Computed values

InGaZnO4 (space group R3m) doped with 1.4×10²¹ cm⁻³ V on 11.1% of the In sites, crystal with Ga and Zn in separate layers, periodic array of neutral dopants, at the undoped r2SCAN lattice, site symmetry m, no spin-orbit coupling by DFT (r2SCAN) (remark: not checked against measurements; another form is close in energy, and other methods may prefer it; the relaxation didn't fully converge) => mean energy of the lowest majority-spin V d level in the conduction band (above the valence band edge) 2.53 eV, bottom of the lowest majority-spin V d level in the conduction band (above the valence band edge) 2.50 eV, top of the lowest majority-spin V d level in the conduction band (above the valence band edge) 2.54 eV, filling of the lowest majority-spin V d level in the conduction band 0.0 %, share on V of the lowest majority-spin V d level in the conduction band 86 %